DFT results

[r2SCAN meta-GGA] Sc2SiO5 (space group I41/amd): elastic constant C33 = 227.9 GPa, elastic constant C44 = 98.40 GPa, Poisson's ratio (Hill average) = 0.270, longitudinal speed of sound in a polycrystal = 9.637 km/s, transverse speed of sound in a polycrystal = 5.406 km/s, elastic Debye temperature = 772.3 K
[SCAN] C (space group Fd-3m), (111) surface, 4.1 Å film, hydrogen-capped: computed smallest direct gap = 3.533 eV; vs experimental value: bulk C (diamond, Fd-3m): smallest direct gap 7.3 eV
[SCAN+rVV10] Mg3InAlO6 (space group R3m), substitutional nitrogen on the oxygen site (site 3 of 6), substitution level 1/18: computed widest gap near the Fermi level = 1.944 eV, computed gap between filled and empty levels = 1.944 eV
[rev-vdW-DF2] CaTlSCl (space group R3m), sheet, 2 layers: cleavage energy = 0.5 J/m2
[PET-OMAD-S (machine-learned potential)] Sc2HfIr2 (space group P-3m1): lowest optical phonon at the zone centre (negative if imaginary) = 122.2 cm⁻¹
[DFT-LDA] CaMnAsH (100) surface (space group P4/nmm), slab thickness = 3.8 Å (remark: doubtful): work function = 3.6 eV
[HSE06+D3(BJ)] Pt5Se7Te3 (space group P1), substitutional phosphorus on the tellurium site (site 3 of 3), substitution level 1/6: density of states within about 0.4 eV of the Fermi level = 0.134 states/eV per atom
[DFT-LDA] Zr3ZnN (space group Cmcm), neutral zirconium monovacancy (15-fold site), supercell of 30 atoms: density of states within about 0.4 eV of the Fermi level = 0.692 states/eV per atom
[GGA-PBEsol] Ge3Si (space group P3m1), substitutional phosphorus on the silicon site (site 1 of 4), substitution level 1/12: substitution energy = 0.3 eV
[GGA-PBEsol] Cu2HgSiSeTe3 (space group Cm): density of states within about 0.4 eV of the Fermi level = 0.107 states/eV per atom
[r2SCAN meta-GGA] Ni5Ga2Si (space group I4/mmm): formation energy = -0.3 eV/atom
[HSE06 hybrid DFT] Cd2Hg2SSe3 (space group R3m): computed widest gap near the Fermi level = 0.489 eV, computed gap between filled and empty levels = 0.489 eV
[r2SCAN+rVV10] Fe2Al3Si (space group Fd-3m), Co substituting for Si, 1 in 4 (remark: doubtful): density of states within about 0.4 eV of the Fermi level = 0.546 states/eV per atom, spin polarisation near the Fermi level = -32.20 %, net spin moment of the cell = 10.53 μB, largest spin moment on one atom = 1.907 μB
[r2SCAN+SOC] V8Ru (space group I4/mmm), (101) surface, 8.4 Å film: density of states within about 0.2 eV of the Fermi level = 1.179 states/eV per atom
[GGA-PBEsol] SrMgIrGe2 (space group I-4m2): density of states within about 0.4 eV of the Fermi level = 0.558 states/eV per atom
[r2SCAN meta-GGA] Co8NiPt2 (space group Cm): mean distance from Ni to its 12 nearest neighbours = 2.513 Å, mean distance from Pt to its 12 nearest neighbours = 2.570 Å